Calculations on MoWN4 (P-6m2) (1 + 1 superlattice) with PET-OMAD-S (machine-learned potential) yield a bulk modulus of 341 GPa.

Calculations on rhombohedral Mg2CoCd3 (R-3m, No. 166) with MACE-MPA-0 (machine-learned potential) yield a bulk modulus of 64 GPa.

With SevenNet-l3i5 (machine-learned potential), we obtain for tetragonal MoCoRhAl3 (P4/mmm, No. 123) (SL with (m, n) = (1, 1)) (remark: doubtful: it relaxed to a cell whose proportions differ from the given one's by over 8%) a bulk modulus of 187 GPa.

Calculations on tetragonal CaYSeS (P4/mmm, No. 123) (SL with (m, n) = (1, 1)) with MACE-MPA-0 (machine-learned potential) yield a bulk modulus of 67 GPa.